Calculations on the etch step (*O)SiF3 + Cl(g) → *O• + SiClF3(g) (Cl• breaking the last Si-O back bond, from the Si side; once the site has reacted with 2 HF) on crystalline SiO2 in the α-cristobalite form, (101) face, with 4.9 F atoms/nm² (1.63 nm^2 surface supercell) with transition-state theory on HSE06-D3(BJ)//r2SCAN+rVV10 (remark: this method missed its lab check on barriers; semilocal DFT tends to lower or remove radicals' barriers) yield a log10 of the rate constant (s⁻¹) from the adsorbed state at 25 °C of -14.6 and a log10 of the rate constant (s⁻¹) from the adsorbed state at 250 °C of -2.8. With transition-state theory on HSE06-D3(BJ)//r2SCAN+rVV10, we obtain for the etch step (*Ge)GeF3 + *Ge-F → *Ge + *Ge + GeF4(g) (GeF4 leaving, with a neighbour's F; once the site has reacted with 2 F2) on Ge(110), with one F on each top Ge atom (1.36 nm² cell) (remark: r2SCAN+rVV10 missed its lab check on barriers) a barrier-crossing rate constant at 25 °C, expressed as log10(k/s⁻¹) of -5.6, a barrier-crossing rate constant at 250 °C, expressed as log10(k/s⁻¹) of 2.3 and a barrier-crossing rate constant at 600 °C, expressed as log10(k/s⁻¹) of 6.5.